Calculated properties

P21/c Sr2B2O5(101) on Pnma YAlO3(001), fit 3 by r²SCAN+rVV10 => work of interfacial separation 1.21 J/m2, shortest interfacial contact distance 1.52 Å, interface dipole barrier -3.56 eV
GaTe monolayer supported on Pd(110) by r²SCAN+rVV10 with HSE06 band edges (remark: this method failed a lab check: a barrier's change between two contacts, against spectra) => electron injection barrier 0.970 eV, hole injection barrier 1.15 eV
BiI3 on InSe by r²SCAN+rVV10 with HSE06 band edges (remark: this method failed a lab check: barrier for holes) => valence band offset E<sub>v</sub>(bottom layer) − E<sub>v</sub>(top layer) 0.319 eV
Pnma SnS(100) on P-4m2 Ga2AsP(100) [zincblende (110)] by r²SCAN+rVV10 => work of interfacial separation 0.414 J/m2, shortest interfacial contact distance 2.31 Å, interface dipole barrier -0.767 eV
BiI<sub>3</sub>(01-12) (R-3)/ZrSe<sub>3</sub>(001) (P2<sub>1</sub>/m) interface by r²SCAN+rVV10 with HSE06 band edges => valence band offset E<sub>v</sub>(film) − E<sub>v</sub>(substrate) -0.698 eV, conduction band offset E<sub>c</sub>(film) − E<sub>c</sub>(substrate) 0.357 eV
ScNiSb(110) (F-43m)/Mg<sub>2</sub>Si(110) (Fm-3m) interface by r²SCAN+rVV10 with HSE06 band edges => valence band offset E<sub>v</sub>(film) − E<sub>v</sub>(substrate) 0.435 eV, conduction band offset E<sub>c</sub>(film) − E<sub>c</sub>(substrate) 0.257 eV
I4/mmm Bi2O2Se(112) on P42/n Ag4SiO4(111) by r²SCAN+rVV10 => work of interfacial separation 1.03 J/m2, shortest interfacial contact distance 2.19 Å, interface dipole barrier -1.01 eV
ZnAl<sub>2</sub>S<sub>4</sub>(110) (Fd-3m)/CdS(110) (F-43m) interface by r²SCAN+rVV10 with HSE06 band edges => valence band offset E<sub>v</sub>(film) − E<sub>v</sub>(substrate) -0.377 eV, conduction band offset E<sub>c</sub>(film) − E<sub>c</sub>(substrate) 0.926 eV
ZrO<sub>2</sub>(101) (tetragonal zirconia type)/Cu(111) interface by r²SCAN+rVV10 with HSE06 band edges => electron injection barrier 1.75 eV [experimental value: Cu on ZrO2: Schottky barrier for electrons = 3.25 eV (ALD film on (100) Si, internal photoemission)]
I4/mmm TiGa3(112) on P4/nmm WO3(001), fit 2 by r²SCAN+rVV10 (remark: this method failed a lab check: work of separation) => work of interfacial separation 1.53 J/m2
Na(110) (Im-3m)/ZnSe(110) (F-43m) junction by r²SCAN+rVV10 => shortest interfacial contact distance 2.82 Å, interface dipole barrier -1.23 eV
Fe<sub>3</sub>Sc<sub>2</sub>Si (10-10) surface in No. 194 by DFT (r2SCAN) => surface energy σ 2.04 J/m2
junction between LaLu<sub>0.25</sub>Sc<sub>0.75</sub>O<sub>3</sub> and KNbO<sub>3</sub>, strained to KNbO<sub>3</sub> (001) by a dielectric-dependent hybrid + spin-orbit coupling => valence band offset E<sub>v</sub>(first layer) − E<sub>v</sub>(second layer) 0.236 eV, computed E<sub>g</sub>(first layer) 6.03 eV, computed E<sub>g</sub>(second layer) 2.89 eV
Mg(0001) (P6<sub>3</sub>/mmc)/Ta<sub>3</sub>AlC<sub>2</sub>(0001) (P6<sub>3</sub>/mmc) junction by r²SCAN+rVV10 => work of interfacial separation 3.41 J/m2, shortest interfacial contact distance 3.02 Å, work function difference (film minus the substrate) -1.21 eV
GaSe(0001) (P-6m2)/Na<sub>2</sub>Se(111) (Fm-3m) interface by r²SCAN+rVV10 with HSE06 band edges => valence band offset E<sub>v</sub>(film) − E<sub>v</sub>(substrate) -0.642 eV, conduction band offset E<sub>c</sub>(film) − E<sub>c</sub>(substrate) -1.81 eV
InSb(100) (F-43m)/ThOS(001) (P4/nmm) interface by r²SCAN+rVV10 with HSE06 band edges => valence band offset E<sub>v</sub>(film) − E<sub>v</sub>(substrate) 2.02 eV, conduction band offset E<sub>c</sub>(film) − E<sub>c</sub>(substrate) 0.262 eV